First-principles data

With DFT (r2SCAN), we obtain for FePt2 [Cmcm, orthorhombic] a modulus of the Fe atomic spin moment with SO coupling of 3.38 μB, a modulus of the Pt atomic spin moment with SO coupling of 0.35 μB and a net spin moment with SOC of 3.95 μB per formula unit.

With r²SCAN+rVV10, we obtain for CuZrI6 [C2, monoclinic] a modulus of the Cu atomic spin moment with SO coupling of 0.32 μB.

Calculations on Pt2NiGe [P4/mmm, tetragonal] with DFT (r2SCAN) yield a modulus of the Ni atomic spin moment with SO coupling of 0.56 μB.

Calculations on Ba2AcNpO6 [P21/c, monoclinic] with r²SCAN+U yield a modulus of the Np atomic spin moment with SO coupling of 1.72 μB.

Calculations on ScHf5Co6 [Cmmm, orthorhombic] with DFT (r2SCAN) yield a modulus of the Sc atomic spin moment with SO coupling of 0.23 μB, a modulus of the Hf atomic spin moment with SO coupling of 0.20 μB, a modulus of the Co atomic spin moment with SO coupling of 1.38 μB and a net spin moment with SOC of 5.14 μB per formula unit.

With r²SCAN+U+rVV10, we obtain for NiPtCl6 [P-31c, trigonal] a modulus of the Ni atomic spin moment with SO coupling of 1.67 μB.

Calculations on 4Hc-TaSe2 [P63mc] with r²SCAN+rVV10 yield a modulus of the Ta atomic spin moment with SO coupling of 0.36 μB and a net spin moment with SOC of 0.71 μB per formula unit.

With DFT (r2SCAN), we obtain for Yb3Cu4Ge4 [Immm] a modulus of the Yb atomic spin moment with SO coupling of 0.23 μB and a net spin moment with SOC of 0.74 μB per formula unit.

Calculations on RbBeUS4 [P21/m, monoclinic] with DFT (r2SCAN) yield a modulus of the U atomic spin moment with SO coupling of 1.08 μB.

With r²SCAN+U, we obtain for Fr2NpBr6 [Fm-3m, cubic] a modulus of the Np atomic spin moment with SO coupling of 2.84 μB.

Calculations on CaPuO2(SeO3)2 [P-1, triclinic] with r²SCAN+U yield a modulus of the Pu atomic spin moment with SO coupling of 1.53 μB and a net spin moment with SOC of 1.87 μB per formula unit.

Calculations on Ta8Cr [I4/mmm, tetragonal] with DFT (r2SCAN) yield a modulus of the Cr atomic spin moment with SO coupling of 1.98 μB.

Calculations on AcMnO2S [Cmcm, orthorhombic] with DFT (r2SCAN) yield a modulus of the Mn atomic spin moment with SO coupling of 3.08 μB.

With DFT (r2SCAN), we obtain for ThCr2Si2-type TlCo2S2 a modulus of the Co atomic spin moment with SO coupling of 2.15 μB and a modulus of the S atomic spin moment with SO coupling of 0.19 μB.

Calculations on NaLi2PuCl6 [R3, rhombohedral] with r²SCAN+U yield a modulus of the Pu atomic spin moment with SO coupling of 4.55 μB and a net spin moment with SOC of 4.85 μB per formula unit.

With DFT (r2SCAN), we obtain for kagome FeSn a modulus of the Fe atomic spin moment with SO coupling of 2.59 μB and a net spin moment with SOC of 2.36 μB per formula unit.